DFT results

According to PBEsol, Cl substituting for O (next to 2 Nb and 1 Ru) in RuNbO4 (Cmmm) (1 in 16) has a lattice parameter a of 6.391 Å, a lattice parameter b of 6.749 Å, a c of 3.156 Å, a mean dopant–neighbour distance over the 3 closest atoms of 2.428 Å and a relative change in mean atomic volume of 2.798 %.